Calculated properties

Task: estimate the r2SCAN+rVV10 result for the band of the Si-N stretch of NH2 bonded to Si (4 modes per cell) on (2×1)-reconstructed Si(100) surface with each dimer capped by one NH2 and one H and all NH2 on the same side of the row (1.2 nm² surface cell) (remark: not checked against measurements).
Answer: infrared intensity (per cell, field normal to the surface) 46 km/mol

Q: What does GGA-PBEsol give for the band of the Hf-O stretch of O bonded to two Al and Hf (mixed with the Al-O stretch of O bonded to two Al and Hf; one mode per cell) at the reacting site after the step O-H* + HfCl4 → O-HfCl3* + HCl on hydroxylated α-Al2O3(0001) with a bridging OH density of 15.3 nm⁻² (1.4 nm² surface cell) (remark: not checked against measurements; the product may have lower forms)?
A: The infrared intensity (per cell, field normal to the surface) is 100 km/mol.